Computed values

| compound | symmetry | case | theory | remark | result |
|---|---|---|---|---|---|
| ZnTe (F-43m) with N on 3.12% of the Te sites (5.6×10²⁰ cm⁻³) | - | periodic array of neutral dopants, at the undoped r2SCAN+rVV10 lattice, no spin-orbit coupling | TASK on r2SCAN geometries | the same calculation in HSE06 missed its lab check | Burstein–Moss shift ΔE<sub>BM</sub> (undoped host, rigid bands, same hole concentration) 0.281 eV; conductivity effective mass of the undoped host with the same number of holes in the rigid-band model 0.518 m0; ħω_p (unscreened, undoped host in the RBA, equal hole density) 1.22 eV |
| amorphous gallium-zinc oxide (5:1 Ga:Zn) | - | O atom (bonded to 3 Ga at 1.84 to 2.01 Å) (the higher in coupling of 2 such), defect-free quenched configuration #8 | r2SCAN with semicore states | such values missed their lab check; a learned potential made the glass | NQCC C_Q for ¹⁷O 4.75 MHz |
| amorphous InGaZnO4 of low density (5.53 g/cm³) | - | In atom (with a share of the trapped electrons; neighbours O at 2.12, 2.18, 2.25 and 2.41 Å; nearest metal In at 2.84 Å; 1.97 Å from the defect) at an O vacancy with one H 2.5 Å away (charge -1; as H on metal; the missing O was bonded to 4 In; the metals nearest to the vacant site are In at 1.9 Å, In at 2.0 Å, In at 2.5 Å, In at 2.7 Å and Ga at 3.6 Å) | r2SCAN ΔSCF | not checked against measurements; a learned potential made the glass; metals trap two of the electrons, and in HSE06 such forms are almost never as stable as charge +1; includes a lasting rearrangement of the glass; without the cell's charged background, about 0.2 eV higher per unit of positive charge | ΔE<sub>B</sub>(In 3d) with respect to the pristine-film In average -0.31 eV |
| (10-10) surface of AlN with one OH group bound to each outermost aluminum atom and one hydrogen atom to each outermost nitrogen atom | - | Al atom (bonded to 2 C and Cl, and to O of the surface) of intact adsorbed AlMe2Cl, adsorbed at an areal density of 1.08/nm² | PBEsol ΔSCF on r2SCAN+rVV10 geometries | its lab check passed, but had no case like this; the surface is metastable, as it has a lower form; its calibration, in a metal, may not carry over | binding energy E<sub>b</sub> of the aluminum 2p3/2 level with respect to the vacuum level of the surface without adsorbates (calibrated to one measured line) 77.78 eV |
| low-cristobalite SiO<sub>2</sub>(101) surface with 4.9 F per 100 Å² | - | etch step (*O)2SiF2 + ClF3(g) → (*O)SiF3 + *OClF2 (ClF3 breaking the Si-O back bond; once the site has reacted with 1 HF), 1.63 nm² surface cell | HSE06-D3(BJ)//r2SCAN+rVV10 | not checked against measurements | reaction energy from separated reactants to product at the most favorable site found -0.50 eV |
| rearranged bare monoclinic ZrO<sub>2</sub>(001) after replacement of 2.8 O/nm² with 2 Cl each | - | reaction O(surface) + Cl2(g) → 2 Cl(surface) + 1/2 O2(g), 1.07 nm² surface cell | r2SCAN+rVV10 | not checked against measurements; a rebuilt layer, which a real surface needn't reach | ΔE<sub>r</sub> averaged over coverage from 0 to this value -1.41 eV |
| β-Si<sub>3</sub>N<sub>4</sub>(0001) functionalized with NH<sub>2</sub> at 6.0/nm² and NH at 6.0/nm² | - | band of the N-H stretch of weakly hydrogen-bonded NH bonded to two Si (one mode per cell) at the reacting site before the step N-H* + Ru(EtCp)(dmpd) → N-Ru(EtCp)* + Hdmpd (dmpd = 2,4-dimethylpentadienyl), cell area 1.5 nm² | r2SCAN+rVV10 | such values missed their lab check in r2SCAN+rVV10 | vibrational frequency in the harmonic approximation 3395 cm-1; harmonic frequency ω of the deuterated analog (D for H) 2480 cm-1 |
| monoclinic HfO2(001) on amorphous SiO2 | - | Hf atom (bonded to 1 H at 2.06 Å and 7 O at 2.08 to 2.48 Å; bonded to the added H; 4.0 Å into the monoclinic HfO2 from the interface) at interstitial H (charge -1; 4.2 Å into the monoclinic HfO2 from the interface) in a stack | HSE06 ΔSCF | atoms' shifts narrowly missed their lab check; one small model of the interface; the frozen core made Hf's shifts 21% too large in test molecules | Hf 4f core-level shift (CLS) referenced to the mean binding energy within the m-HfO<sub>2</sub> in the absence of the defect -0.26 eV |
| amorphous indium-gallium oxide (1:1 In:Ga) | - | O atom (bonded to 2 In and 1 Ga; 3.76 Å from the defect) at interstitial H (charge -1; as H on metal; nearest metals Ga at 1.8 Å, In at 1.9 Å, In at 3.0 Å, In at 3.6 Å and In at 3.7 Å) | DFT (r2SCAN) | such values missed their lab check; a learned potential made the glass; usually not the lowest form at this charge; includes a lasting rearrangement of the glass | NQCC C_Q for ¹⁷O -3.54 MHz; η (EFG) 0.83 |
| the gas-phase ligand exchange ScHCl2 + SiH4 → ScH2Cl + SiH3Cl | - | - | ωB97X-D3(BJ) | - | entropy of reaction at 298 K and 1 bar 11.4 J/(mol K); ZPE contribution to the enthalpy of reaction -4.0 kJ/mol |
| Pca2_1 Hf<sub>0.5</sub>Zr<sub>0.5</sub>O<sub>2</sub> (110) slab in vacuum (8 cation layers) | - | [001] polar axis, layer-by-layer Hf/Zr ordering, peroxide-type O adsorption on both faces (1 added O per face per 37 Å²) | r2SCAN+rVV10 | not checked against measurements | polar displacement at the film center normalized to the bulk value (along the bulk polar direction) 91 %; magnitude of the in-plane cation–anion polar displacement at the film center 0.262 Å; abs. OOP polar displacement, cations vs. anions, film center 0.000 Å |
| gaseous LuOF | - | name: fluorooxolutetium | G0W0@ωB97X-D3(BJ)//ωB97X-D3(BJ) | not checked against measurements | IE of occupied level 1, numbered from the top with degenerate levels merged 9.2 eV; IE of occupied level 2, numbered from the top with degenerate levels merged 9.4 eV; IE of occupied level 3, numbered from the top with degenerate levels merged 13.2 eV; IE of occupied level 4, numbered from the top with degenerate levels merged 13.5 eV; IE of occupied level 5, numbered from the top with degenerate levels merged 15.5 eV; IE of occupied level 6, numbered from the top with degenerate levels merged 15.7 eV |
| clean Co(0001) | - | surface Co atom (bonded to H and 9 Co; level with the adsorbate-free surface's top heavy atom; one of 2 alike) beside the adsorbed product of the step H2O → OH* + H* (H2O dissociates at a bond to H), adsorbed at an areal density of 1.19/nm² | RPBE ΔSCF on r2SCAN+rVV10 geometries | the product may have lower forms; about the mean of a spin-split line | XPS chemical shift of Co 2p3/2 from the substrate component -0.17 eV |
| the gas-phase protolysis Sn(CH3)Cl3 + HCl → SnCl4 + CH4 | - | - | PW6B95-D3(BJ)//ωB97X-D3(BJ) | - | enthalpy change of the reaction at 298 K -72.9 kJ/mol |
| elementary reaction AlH(CH<sub>3</sub>)<sub>2</sub>* → AlH(CH<sub>3</sub>)* + CH<sub>3</sub>* on the Al-terminated (001) surface of θ-phase CuAl<sub>2</sub> with chlorine preadsorbed at 9.6 atoms/nm² | - | surface cell area 1.46 nm² | optB88-vdW//rev-vdW-DF2 | the same calculation in rev-vdW-DF2 missed its lab check on clean surfaces' barriers; the layer has a lower arrangement that the search missed; the barrier may be too high, as the path starts above the reactants' lowest state; the surface itself rearranges; the layer rearranges into a higher form than its reference, and a lower one may exist; may include a further rebuilding of the surface; any barrier to entering the layer is left out | saddle-point energy with respect to the gaseous reactant -0.14 eV |
| amorphous multicomponent oxide with In, Ga and Zn cations in a mole ratio of 2:1:2 | - | O atom (of a hydroxyl; neighbours Zn at 2.07 Å (which has 4 O), In at 2.27 Å (6 O), In at 2.37 Å (6 O); H at 0.970 Å; 0.97 Å from the defect) at interstitial H (charge +1; as a hydroxyl; nearest metals Zn at 2.4 Å, In at 2.7 Å, In at 2.7 Å, In at 2.8 Å and Zn at 2.9 Å) | HSE06 on r2SCAN geometries | such values missed their lab check; a learned potential made the glass | NQCC C_Q for ¹⁷O -5.89 MHz; η (EFG) 0.42 |
| TiSi<sub>2</sub> | No. 63 | La diffusing by the vacancy mechanism, replacing silicon, paired with a silicon vacancy, with a < c < b | PBEsol on r2SCAN geometries | the same calculation in r2SCAN missed its lab check | extrinsic diffusion activation energy (fixed vacancy concentration) 0.04 eV |
| MgZnO<sub>2</sub> | No. 26 | Cu replacing Mg, ordered phase of the alloy | hybrid DFT (HSE06) | - | Cu–O nearest-neighbour bond length for charge +1 1.88 Å; off-center displacement of Cu (charge state +1) 0.08 Å; Cu–O nearest-neighbour bond length for charge 0 1.89 Å; off-center displacement of Cu (charge state 0) 0.05 Å; Cu–O nearest-neighbour bond length for charge -1 2.00 Å; off-center displacement of Cu (charge state -1) 0.15 Å |
| clean Si<sub>0.5</sub>Ge<sub>0.5</sub>(100)-p(2×2) with buckled dimers | - | C atom (in C8H13Pt; bonded to H and 2 C; C-C 1.37 to 1.45 Å) of reacted Pt(MeCp)Me3 (split into C8H13Pt (on Ge and Si) and CH3 (on Si)), adsorbed at an areal density of 0.82/nm² | PBEsol ΔSCF on r2SCAN+rVV10 geometries | not checked against measurements; one random arrangement of the alloy; other products may be lower; less sure, as electrons probably drifted into a level that the hole pulls down | core-level C 1s binding-energy shift (relative to C bonded to H, 2 C and Pt in gaseous Pt(MeCp)Me3, a mean over 2 such atoms) -1.16 eV |
| MgF2(110) | - | reaction Mg(tfac)* + F* + Htfac(g) → Mg(tfac)2* + HF(g) (tfac = trifluoroacetylacetonate) at a top Mg atom (originally bonded to 5 F), 1.58 nm² cell | RPBE//r2SCAN+rVV10 | not checked against measurements; a state may be metastable | ΔE<sub>rxn</sub> for the ligand-uptake step 2.06 eV |
| reaction Ir(cod)(Cp)* → Ir(Cp)* + cod* on Ir(100) | - | cod: 1,5-cyclooctadiene | r2SCAN+rVV10//rev-vdW-DF2 | this method puts whole depositions too far uphill | reaction energy for separately adsorbed reactants and products -3.62 eV |
| monoclinic HfO2 | P21/c | Al on Hf's site next to S on O's site, charge 0, spin 1/2, on the O site with 3 Hf at a mean 2.08 Å, about C1 symmetry, nucleus: Hf with 7 O at 2.04 to 2.27 Å, 3.53 Å from the atom with the most spin | PBEsol on HSE06 geometries | this charge is never the stable one; the isotropic part lacks core polarization | isotropic hyperfine coupling constant of ¹⁷⁷Hf -7.60 MHz; ¹⁷⁷Hf dipolar HFC A<sub>dip</sub> (A∥ = A<sub>iso</sub> + 2A_dip) 0.44 MHz |
| Nb | No. 229 | substitutional Zn (Nb site) at the mixed-character 1/2⟨111⟩ dislocation with 71° between line and Burgers vector, dislocation with b = 1/2⟨111⟩ lying along ⟨111⟩ in the (110) slip plane, defect–image distance 8.5 Å along the line | DFT (PBEsol) | - | nearest-neighbor distance of Zn in the bulk 2.82 Å; Lowdin charge of Zn, bulk 1.06 e |
| diamond-cubic Ge | No. 227 | N at a substitutional site next to C at a substitutional site, spin magnetic moments of 1 and 0 μB in charge states -2 and -3, respectively | HISS | it has rearranged away from the named sites; one charge is never the lowest (negative U) | total mass-weighted distortion ΔQ (-2/-3) 2.81 amu^½ Å; maximum atomic displacement between charge states -2 and -3 0.14 Å |
| Al(CH3CH(CH2)CH3)2(Cp)* → Al(CH3CH(CH2)CH3)2* + (Cp)* on the Al/Ru-terminated RuAl(110) surface | - | - | r2SCAN+rVV10//rev-vdW-DF2 | this method puts whole depositions too far uphill; an adsorbate's ring lies on the surface, and has nearly left its metal; the slab's lower magnetic state isn't used | reaction energy for separately adsorbed reactants and products -0.32 eV |
| clean Ta(110) | - | reaction F* + H* → HF (ligand's removal by adsorbed hydrogen; following HF → F* + H*), 1.23 nm² surface cell | transition-state theory on RPBE//r2SCAN+rVV10 | not checked against measurements | log10 of the rate coefficient for crossing the barrier, in s⁻¹, at 100 °C -17.5; log10 of the rate coefficient for crossing the barrier, in s⁻¹, at 200 °C -10.7; log10 of the rate coefficient for crossing the barrier, in s⁻¹, at 300 °C -6.3; log10 of the rate coefficient for crossing the barrier, in s⁻¹, at 400 °C -3.2 |
| θ-Al<sub>2</sub>O<sub>3</sub> | No. 12 | Mg replacing Al next to Ga replacing Al, charge +1, spin 1, on the Al site with 4 O at a mean 1.77 Å and the Al site with 6 O at a mean 1.93 Å, about C1 symmetry, nucleus: Al with 4 O at 1.73 to 1.83 Å, 3.56 Å from the atom with the most spin | PBEsol on HSE06 geometries | - | ²⁷Al quadrupolar coupling constant 8.14 MHz; net spin within the atom's Voronoi cell -0.002 electrons |
| gas-phase dissociative ionization e⁻ + CoCp(PF3) → CoCp + PF3⁺ + 2 e⁻ | - | - | PBE0-D3(BJ)//ωB97X-D3(BJ) | not checked against measurements | thermochemical threshold at 0 K 13.08 eV |
| amorphous multicomponent oxide with In, Ga and Zn cations in a mole ratio of 3:2:1 | - | In atom (neighbours O at 2.09, 2.12, 2.13, 2.20 and 2.23 Å; nearest metal Ga at 3.27 Å), defect-free quenched configuration #6 | HSE06 ΔSCF on r2SCAN geometries | not checked against measurements; a learned potential made the glass | ΔE<sub>B</sub>(In 3d) with respect to the pristine-film In average 0.22 eV |
| cubic Y<sub>2</sub>O<sub>3</sub> | - | N replacing O next to Ca replacing Y, charge -1, spin 1/2, on the Y site with 6 O at a mean 2.28 Å, about C1 symmetry, nucleus: O with 3 Y at 2.21 to 2.29 Å and 1 Ca at 2.38 Å, 3.1 Å from the atom with the most spin | hybrid DFT (HSE06) | - | ¹⁷O A-tensor eigenvalue of smallest magnitude -0.35 MHz; intermediate-magnitude principal value of the ¹⁷O hyperfine tensor -0.41 MHz; ¹⁷O A-tensor eigenvalue of largest magnitude -6.50 MHz; core correction A<sub>1c</sub> to the ¹⁷O Fermi-contact hyperfine coupling 1.50 MHz |
| gas-phase dissociative ionization e⁻ + C5Me5H → C9H13 (SMILES CC1=C(C)C(C)=C(C)[CH]1) + CH3⁺ + 2 e⁻ | - | parent molecule: pentamethylcyclopentadiene | CCSD(T)//ωB97X-D3(BJ) | - | thermochemical threshold at 0 K 12.75 eV |
| cubic SiC (3C, F-43m) with 3.12% of the carbon atoms replaced by vanadium (1.5×10²¹ cm⁻³) | - | neutral dopant in a 3m configuration, repeated periodically, cell clamped at the dopant-free r2SCAN lattice, SO coupling ignored | LAK on r2SCAN geometries | not checked against measurements | magnetic moment per dopant atom 3 Bohr magnetons; site-projected magnetic moment of V 1.64 Bohr magnetons; magnetic moment on the neighbours of V 0.06 Bohr magnetons |